Calculated properties

Task: estimate the PBEsol+DMFT result for As substituting for Ni (As$_{\mathrm{Ni}}$) (site 1 of 2) in rhombohedral Ca1 Ni4 O8 (space group R$\bar{3}$m, No. 166) (1-in-8 replacement).
Answer: largest long-lived d-shell local moment in the paramagnetic state 1.781 μ_B and largest instantaneous d-shell moment m$_{inst}$ 1.846 μ_B

Q: What does PBEsol+DMFT give for the (110) surface of HfCrRuAl (space group F-43m) (6.6 Å film)?
A: The largest long-lived d-shell local moment in the paramagnetic state is 3.846 μ_B and the largest instantaneous d-shell moment m$_{inst}$ is 4.016 μ_B.

Q: What does PBEsol+DMFT give for orthorhombic La1 O6 Sr1 Ti2 (space group Pmn2$_1$, No. 31)?
A: The largest long-lived d-shell local moment in the paramagnetic state is 0.194 μ_B and the largest instantaneous d-shell moment m$_{inst}$ is 1.263 μ_B.

Task: estimate the PBEsol+DMFT result for the (110) surface of IrRhZnAl (space group F-43m) (6.3 Å film).
Answer: largest long-lived d-shell local moment in the paramagnetic state 0.105 μ_B, largest instantaneous d-shell moment m$_{inst}$ 1.122 μ_B and mass enhancement factor 1.078

Task: estimate the PBEsol+DMFT result for a neutral vanadium-on-S antisite (4-fold site) in cubic P1 S8 V4 (space group F$\bar{4}$3m, No. 216) (26 atoms per supercell).
Answer: largest long-lived d-shell local moment in the paramagnetic state 0.623 μ_B and largest instantaneous d-shell moment m$_{inst}$ 1.893 μ_B

Q: What does PBEsol+DMFT give for monoclinic C2 Cr1 Fe1 Na6 O14 Si2 (space group Pm, No. 6) (remark: not the ground state)?
A: The largest long-lived d-shell local moment in the paramagnetic state is 4.753 μ_B and the largest instantaneous d-shell moment m$_{inst}$ is 4.776 μ_B.

Task: estimate the PBEsol+DMFT result for a film with its surfaces parallel to the (110) planes of Al2 Cr1 Mn1 (approximately 10 Å thick).
Answer: largest long-lived d-shell local moment in the paramagnetic state 0.469 μ_B, largest instantaneous d-shell moment m$_{inst}$ 2.098 μ_B and mass enhancement factor 1.382

Q: What does PBEsol+DMFT give for rhombohedral Mo3 Sb2 V3 (space group R32, No. 155)?
A: The largest long-lived d-shell local moment in the paramagnetic state is 0.181 μ_B, the largest instantaneous d-shell moment m$_{inst}$ is 1.888 μ_B and the mass enhancement factor is 1.220.

Task: estimate the PBEsol+DMFT result for Cu3Au-type MnPt$_3$.
Answer: largest long-lived d-shell local moment in the paramagnetic state 3.900 μ_B and largest instantaneous d-shell moment m$_{inst}$ 4.015 μ_B

Task: estimate the PBEsol+DMFT result for a nanosheet of rhombohedral C2 Mn1 O6 (space group R$\bar{3}$, No. 148) (4 monolayers).
Answer: largest long-lived d-shell local moment in the paramagnetic state 2.975 μ_B and largest instantaneous d-shell moment m$_{inst}$ 3.172 μ_B

Q: What does PBEsol+DMFT give for monoclinic C1 Mn2 Sc1 Si2 Y1 (space group Cm, No. 8)?
A: The largest long-lived d-shell local moment in the paramagnetic state is 0.879 μ_B and the largest instantaneous d-shell moment m$_{inst}$ is 2.133 μ_B.

Q: What does PBEsol+DMFT give for Mn2GaB2 (space group Cmmm)?
A: The largest long-lived d-shell local moment in the paramagnetic state is 0.572 μ_B, the largest instantaneous d-shell moment m$_{inst}$ is 1.938 μ_B and the mass enhancement factor is 1.702.

Q: What does PBEsol+DMFT give for Cu substituting for Nb in Nb3S4 (space group P63/m) (1 in 12)?
A: The largest long-lived d-shell local moment in the paramagnetic state is 0.141 μ_B and the largest instantaneous d-shell moment m$_{inst}$ is 1.664 μ_B.

Task: estimate the PBEsol+DMFT result for a sheet of Ti2ZrMoTe8.
Answer: largest long-lived d-shell local moment in the paramagnetic state 1.501 μ_B and largest instantaneous d-shell moment m$_{inst}$ 2.284 μ_B

Q: What does PBEsol+DMFT give for rhombohedral Co1 Fe1 Sb2 Ti2 (11$\bar{2}$0) (space group R3m, No. 160) (film thickness 6.2 Å)?
A: The largest long-lived d-shell local moment in the paramagnetic state is 1.331 μ_B, the largest instantaneous d-shell moment m$_{inst}$ is 2.061 μ_B and the mass enhancement factor is 2.053.

Q: What does PBEsol+DMFT give for cubic La1 Li3 Nb4 O12 (space group Im$\bar{3}$, No. 204)?
A: The largest long-lived d-shell local moment in the paramagnetic state is 0.115 μ_B and the largest instantaneous d-shell moment m$_{inst}$ is 1.414 μ_B.

Task: estimate the PBEsol+DMFT result for tetragonal Cu1 Fe1 Sb1 (1 0 0) (space group P4/nmm, No. 129) (film thickness 9.6 Å).
Answer: largest long-lived d-shell local moment in the paramagnetic state 2.390 μ_B and largest instantaneous d-shell moment m$_{inst}$ 2.622 μ_B

Q: What does PBEsol+DMFT give for trigonal Ni5 Pd1 (space group P$\bar{3}$m1, No. 164)?
A: The largest long-lived d-shell local moment in the paramagnetic state is 0.443 μ_B, the largest instantaneous d-shell moment m$_{inst}$ is 1.049 μ_B and the mass enhancement factor is 2.534.

Q: What does PBEsol+DMFT give for As substituting for Si (As$_{\mathrm{Si}}$) in trigonal O8 Si2 Sr3 V1 (space group P$\bar{3}$m1, No. 164) (1-in-6 replacement)?
A: The largest long-lived d-shell local moment in the paramagnetic state is 2.769 μ_B and the largest instantaneous d-shell moment m$_{inst}$ is 2.885 μ_B.

Task: estimate the PBEsol+DMFT result for the (11-20) surface of TaFeGe (space group P63mc) (8.1 Å film).
Answer: largest long-lived d-shell local moment in the paramagnetic state 2.270 μ_B and largest instantaneous d-shell moment m$_{inst}$ 2.580 μ_B

Task: estimate the PBEsol+DMFT result for C substituting for N (next to 3 Mo and 3 W) in WMo2CrN4 (space group P-6m2) (1 in 16).
Answer: largest long-lived d-shell local moment in the paramagnetic state 0.617 μ_B and largest instantaneous d-shell moment m$_{inst}$ 1.995 μ_B

Task: estimate the PBEsol+DMFT result for Ta substituting for Ti (Ta$_{\mathrm{Ti}}$) in cubic Cu4 Pt1 Ti1 (space group F$\bar{4}$3m, No. 216) (1-in-4 replacement).
Answer: largest long-lived d-shell local moment in the paramagnetic state 0.099 μ_B and largest instantaneous d-shell moment m$_{inst}$ 1.647 μ_B

Task: estimate the PBEsol+DMFT result for tetragonal Hf1 N4 Ti1 Zr2 (space group I$\bar{4}$m2, No. 119).
Answer: largest long-lived d-shell local moment in the paramagnetic state 0.190 μ_B and largest instantaneous d-shell moment m$_{inst}$ 1.453 μ_B

Q: What does PBEsol+DMFT give for Sn substituting for Mn (Sn$_{\mathrm{Mn}}$) in Cu3Au-type MnNi$_3$ (12.5% Sn substitution)?
A: The largest long-lived d-shell local moment in the paramagnetic state is 3.512 μ_B and the largest instantaneous d-shell moment m$_{inst}$ is 3.677 μ_B.

Task: estimate the PBEsol+DMFT result for orthorhombic Co10 La1 Zr1 (space group Pmmm, No. 47).
Answer: largest long-lived d-shell local moment in the paramagnetic state 0.710 μ_B and largest instantaneous d-shell moment m$_{inst}$ 1.596 μ_B

Q: What does PBEsol+DMFT give for Fe substituting for Be (Fe$_{\mathrm{Be}}$) in B3 beryllium telluride (1-in-16 replacement)?
A: The largest long-lived d-shell local moment in the paramagnetic state is 3.831 μ_B and the largest instantaneous d-shell moment m$_{inst}$ is 3.860 μ_B.

Task: estimate the PBEsol+DMFT result for a sheet of RuSe2 (space group C2/m) (1 layer).
Answer: largest long-lived d-shell local moment in the paramagnetic state 0.000 μ_B and largest instantaneous d-shell moment m$_{inst}$ 1.486 μ_B

Q: What does PBEsol+DMFT give for cubic Cu1 Sb1 Se1 (space group P2$_1$3, No. 198)?
A: The largest long-lived d-shell local moment in the paramagnetic state is 0.006 μ_B and the largest instantaneous d-shell moment m$_{inst}$ is 0.408 μ_B.

Task: estimate the PBEsol+DMFT result for cubic Co1 Mo1 Nb2 (1 1 0) (space group Fm$\bar{3}$m, No. 225) (film thickness 6.6 Å).
Answer: largest long-lived d-shell local moment in the paramagnetic state 0.768 μ_B, largest instantaneous d-shell moment m$_{inst}$ 1.775 μ_B and mass enhancement factor 1.460

Q: What does PBEsol+DMFT give for Fe2S3 (space group R-3c)?
A: The largest long-lived d-shell local moment in the paramagnetic state is 0.181 μ_B, the largest instantaneous d-shell moment m$_{inst}$ is 1.614 μ_B and the mass enhancement factor is 1.335.

Q: What does PBEsol+DMFT give for tetragonal Co2 Fe1 N1 Pt1 (space group P4/mmm, No. 123)?
A: The largest long-lived d-shell local moment in the paramagnetic state is 2.460 μ_B and the largest instantaneous d-shell moment m$_{inst}$ is 2.739 μ_B.

Task: estimate the PBEsol+DMFT result for VSn2TaSe8 (space group P2/m).
Answer: largest long-lived d-shell local moment in the paramagnetic state 1.396 μ_B and largest instantaneous d-shell moment m$_{inst}$ 2.153 μ_B